Computed values

Crystal & Symmetry & System & Functional & Remark & Result \\
\hline
L12 Ag3Mg & - & - & DFT (PBE) & - & DOS within ~0.2 eV of EF 0.297 states/eV per atom; Fermi-surface average of vF 12.02 10⁵ m/s; directionally averaged bare plasma frequency 8.669 eV; direction-averaged ρλ 8.701 10⁻¹⁶ Ω m² \\
ordered Ge0.5Si0.5C & R3m, rhombohedral & +1% (11-20) biaxial strain, out-of-plane dimension fixed & PBE0@PBE & - & theoretical minimum direct energy gap 4.248 eV \\
GeSiN2O & P21 & +0.75% biaxial strain in the (100) plane & DFT (PBE) & - & E_strained − E_unstrained 0.829 meV atom⁻¹; ⟨σ∥⟩ (tension positive) 1.604 GPa \\
Mn3Sn & P63/mmc & +1.6% biaxial strain in the (0001) plane, other dimensions held & DFT (PBEsol) & - & net magnetic moment μ 1.27 μB/atom \\
ordered In0.25Ga0.5Al0.25Sb & Pm, monoclinic & - & DFT (PBEsol) & - & formation energy from the elements -0.09 eV atom⁻¹ \\
ordered Zr0.75Ti0.25O2 & C222, orthorhombic & biaxially strained by -0.75% in the (100) plane & DFT (PBEsol) & - & cell length a 5.620 Å; b-axis length 10.35 Å; length of lattice vector c 5.535 Å; mass per unit volume 4.637 g cm⁻³; mean nearest-neighbour distance 2.006 Å; d_min(Ti–first shell) 1.955 Å \\
B4N3P & P-6m2 & - & GFN1-xTB (tight binding) & doubtful: it relaxed to a cell whose proportions differ from the given one's by over 8%; without LO-TO splitting & maximum zone-center phonon frequency (no LO-TO splitting) 1801 1/cm \\
SSeSnZn & - & 2D form, uniaxially strained in-plane by +2%, normal to a shortest lattice vector & LAK & doubtful & E_vac − E_CBM 4.37 eV \\
HfS8VW2 & Pmm2, orthorhombic & - & DFT (PBE) & - & DOS within ~0.4 eV of EF 0.465 states/eV per atom \\
MnCoPt6 & P4/mmm & +2.25% shear strain between [001] and [100] & PET-OMat-S (machine-learned potential) & - & E_strained − E_unstrained 2.334 meV atom⁻¹; τ 2.230 GPa \\
Pd3Si3TaTi2 & Amm2, orthorhombic & - & DFT (PBE) & - & V/N 15.1 Å3/atom \\
ordered InCaAs0.5Sb0.5 & P4mm, tetragonal & - & DFT (PBEsol) & - & V/N 28.1 Å3/atom \\
CCrHfN & P3m1, trigonal & - & PET-OMat-S (machine-learned potential) & - & B0 292 GPa \\
Cu4GaO8Sc3 & P-3m1, trigonal & - & DFT (PBEsol) & - & formation energy from the elements -2.15 eV atom⁻¹ \\
OSn6 & P-31c, trigonal & - & GFN1-xTB (tight binding) & - & elastic constant C44 56.97 GPa \\
ordered W0.5Mo0.5N & P3m1, trigonal & biaxially strained by -2.4% in the (0001) plane & PET-OMat-S (machine-learned potential) & - & V/N 9.8 Å3/atom \\
AlTa & P4/mmm, tetragonal & - & rSCAN & doubtful & DOS within ~0.2 eV of EF 0.379 states/eV per atom \\
MnNiP2S6 & - & 2D form, uniaxial strain of -1% parallel to the shortest primitive vector & DFT (PBE) & - & ionization energy 5.27 eV \\
KLaO2 & R-3m, rhombohedral & - & GW (G0W0 from PBE) & - & theoretical electronic band gap 5.27 eV \\
Pb2Se2SnTe & I4mm, tetragonal & - & PET-MAD-S 1.6 (machine-learned potential) & - & formation energy from the elements -0.51 eV atom⁻¹ \\
cubic CsGeBr3 & Pm-3m & - & GW (G0W0 from LDA) & - & theoretical electronic band gap 1.31 eV \\
B4Fe3Ni & Imm2, orthorhombic & uniaxial strain ∥ [001]: -3%, transverse dimensions constant & DFT (PBEsol) & - & net magnetic moment μ 0.41 μB/atom \\
ordered GeS0.5Te0.5 & Cm, monoclinic & - & DFT (PBEsol) & doubtful & hole effective mass (harmonic mean over directions) 0.083 m0 \\
CuAu-ordered In0.5Ga0.5Sb & - & - & PBE+D3(BJ) & without LO-TO splitting & maximum zone-center phonon frequency (no LO-TO splitting) 202 1/cm \\